Experimentally, unstrained BiAlO3 (rhombohedral, R3c) has a static permittivity of 94.2 (ceramic, 298 K). Calculations on rhombohedral BiAlO3 (space group R3c) (+4.5% shear strain between [1-100] and [11-20]) with r²SCAN yield a static dielectric constant of 48.0.
Calculations on Na2TlInF6 (space group R3) (+4.5% shear strain between [0001] and [11-20]) with r²SCAN yield a static dielectric constant of 7.8.
With r²SCAN, we obtain for Al3In2PAs4 (space group #119) ([001], [100] shear strain component = +1.2%) a static dielectric constant of 11.7.
Calculations on Zn4CdMgO6 (space group #25) with PBEsol (remark: doubtful) yield a static dielectric constant of 10.5.
With r²SCAN, we obtain for Ga4ZnP4S (space group #160) a static dielectric constant of 10.9.
With PBEsol, we obtain for TiCaN2 (space group #122) a static dielectric constant of 17.5.
Calculations on copper(I) tetracyanoborate (CuBC4N4) (space group #215) (uniaxial [001] strain of -1.5%) with PBEsol yield a static dielectric constant of 3.4.
Calculations on CsBaAs (space group P4/nmm) with PBEsol (remark: doubtful) yield a static dielectric constant of 11.0.
Calculations on Cd2YAsO6 (space group #146) with PBEsol yield a static dielectric constant of 20.5.
With r²SCAN, we obtain for Mg4CsPAs2 (space group #123) a static dielectric constant of 12.2.
Calculations on hexagonal barium dibromide (space group #189) (uniaxial [1-100] strain of +1.5%) with r²SCAN yield a static dielectric constant of 11.8.
Calculations on VLuYAsO8 (space group #119) with PBEsol yield a static dielectric constant of 11.0.
Calculations on KCl2 (space group #12) with r²SCAN yield a static dielectric constant of 8.0.
Calculations on zinc carbodiimide (ZnCN2) (space group #119) with PBEsol yield a static dielectric constant of 6.7.
With r²SCAN, we obtain for AuRb2Cl (space group #166) a static dielectric constant of 5.4.
With r²SCAN, we obtain for Rb2SeCl4I2 (space group #87) a static dielectric constant of 8.6.